First-principles data

Q: What does r2SCAN meta-GGA give for a Ga atom (bonded to 5 O at 1.85 to 2.18 Å) in amorphous indium-gallium oxide (1:2 In:Ga) (pristine, quenched model 8) (remark: such values missed their lab check; a learned potential made the glass)?
A: The C_Q (e²qQ/h) of ⁷¹Ga is 24.3 MHz and the η (EFG) is 0.81.